Calculated properties

Crystal, Symmetry, System, Method, Remark, Result
atomic H adsorbed on Ni/Si-terminated NiSi(010) (axes b < a < c), -, -, rev-vdW-DF2, -, nearest surface Si distance from adsorbate H 1.51 Å
the reaction C2H2* + O* → CHC* + OH* on Ru(10-15), -, -, r2SCAN+rVV10//rev-vdW-DF2, the same calculation in rev-vdW-DF2 missed its lab check, activation energy relative to the separately adsorbed reactants 1.61 eV
one Mg solute atom at a top-plane substitutional site of the Ir(211) stepped surface, -, -, r2SCAN+rVV10 on rescaled rev-vdW-DF2 geometries, the same calculation in rev-vdW-DF2 missed its lab check on pure metals, "ΔE_sub (Mg from Mg(s), Ir to Ir(s)) -2.07 eV; energy change on moving the impurity to this site from an equivalent site 4.6 Å below the surface -1.44 eV"
GaN, -, "Y on the Ga site (Y_Ga), charge state 0, 1×10²⁰ defects per cm³", HSE06 (partly with r2SCAN force constants) + T-matrix and Boltzmann transport, "the same calculation in r2SCAN missed its lab check; from a small supercell, whose images affect the defect strongly", mean phonon-defect scattering rate at 1 THz (force-constant perturbation only) 0.17 ns⁻¹; mean phonon-defect scattering rate at 1.5 THz (force-constant perturbation only) 0.94 ns⁻¹; mean phonon-defect scattering rate at 2 THz (force-constant perturbation only) 3.6 ns⁻¹; mean phonon-defect scattering rate at 3 THz (force-constant perturbation only) 43 ns⁻¹; mean phonon-defect scattering rate at 4 THz (force-constant perturbation only) 91 ns⁻¹; mean phonon-defect scattering rate at 6 THz (force-constant perturbation only) 23 ns⁻¹
monoclinic (P21/c) HfO2 with N on 1.56% of the anion sites and F on 1.56% of the anion sites, -, Hf32O62NF cell at its equilibrium lattice parameters, r2SCAN+rVV10, -, mean Z* of Hf 5.12 e; mean Z* of O -2.57 e; mean Z* of N -3.12 e; mean Z* of F -1.60 e
amorphous indium gallium zinc oxide with an atomic ratio of In:Ga:Zn = 2:1:3, -, "In atom (bonded to 6 O; to 5 O without the defect; 3.57 Å from the defect) at interstitial H (charge -1; as a hydroxyl; nearest metals Zn at 2.4 Å, Ga at 2.5 Å, In at 2.7 Å, In at 2.7 Å and In at 2.7 Å)", HSE06 on r2SCAN geometries, "such values missed their lab check, which had only other elements; a learned potential made the glass; metals trap two of the electrons, and in HSE06 such forms are almost never as stable as charge +1; includes a lasting rearrangement of the glass", C_Q (e²qQ/h) of ¹¹⁵In -76 MHz
gas-phase dissociation InMe(dmae) → InMe + dmae, -, dmae: 2-dimethylaminoethoxo, ωB97M-V//ωB97X-D3(BJ), not checked against measurements, 0 K bond dissociation energy 2.38 eV
a Ge dangling bond (backed by two Si and one Ge) near the interface of SiO2 on relaxed Si0.25Ge0.75(001), -, "0.9 Å into the Si0.25Ge0.75 from interface 1, total charge 0, reaction: Ge• + H2 → Ge-H + H", r2SCAN+rVV10, "one path at one site in one model; the released atom ends up bonded, not free; the same calculation in HSE06 missed its lab check", activation energy of the forward reaction 0.66 eV
an extra La atom in amorphous Ta36Si14N50, -, "relaxed from the largest voids, mean over sites", r²SCAN, a learned potential made the glass, "atoms-in-molecules (AIM) charge on La at the saddle of the easiest diffusion jump 1.68 e; Bader volume of La at the saddle point of the lowest-barrier hop 18.7 Å^3; La magmom at the transition state of the easiest hop 0.0 Bohr magnetons; d_min(La–X), X = any atom, at the lowest-energy-barrier saddle point 2.30 Å"
α-Al2O3, R-3c, "O–O complex (O_i–O_i), charge -1, spin 1/2, about C1 symmetry, nucleus: Al with 6 O at 1.84 to 2.04 Å, 1.85 Å from the atom with the most spin", r2SCAN on HSE06 geometries, this charge is never the stable one, ²⁷Al quadrupolar coupling constant -5.41 MHz; N↑ − N↓ in the atom's Voronoi cell -0.007 electrons
HfCl4 adsorbed on GaAs(110) with one OH on each top Ga and one H on each top As, -, "molecular adsorption, coverage 0.74 nm⁻²", r2SCAN+rVV10, "the surface is metastable, as it has a lower form; at best metastable, as a reacted form is lower in r2SCAN+rVV10", adsorption-induced deformation energy of the surface 0.66 eV; E_def(adsorbate) 1.65 eV; interaction energy of the strained adsorbate and surface in the distortion/interaction analysis -4.04 eV; adsorption energy contribution from nonlocal vdW correlation -0.43 eV; adsorption-induced change in zero-point energy 0.02 eV; maximum harmonic frequency of the adsorbate 360 1/cm
thermal ALD recipe for CoSi2 that doses Co(Me-amd)2 and then Si3H8 onto the Si-terminated CoSi2(111) substrate, -, "doses: 10 Pa for 2 s then 100 Pa for 10 s, with 5 s purges, Me-amd: N,N'-dimethylacetamidinate", a mean-field microkinetic model on rev-vdW-DF2 (worse than guessing on published processes), "this model missed its lab check; growth from the precursor alone may be false; the precursor already loosens a ligand as it lands; the model has no sink for the precursor's carbon, so any that stays limits growth; no sign that the precursor is stable; rests on which adsorbates are assumed to crowd each other; the precursor may go on decomposing, so the real window may end far lower; the film may be impure; a dose's limit may be the assumed depth at some temperatures", upper temperature limit of the ALD window (scanned from 50 to 400 °C) 300 °C